Simulation summary

adsorbate-free Co(0001) surface, ordered monolayer of the phosphonic acid C12H27O3P (R-PO(OH)2 → RPO3H* + ½ H2, R = dodecyl), 3.81 molecules per nm², 1 per cell by rev-vdW-DF2 (remark: not checked against measurements; uncertain by about 0.2 μB) -> change in the ferromagnetic slab's spin moment on coating 0.1 μB per molecule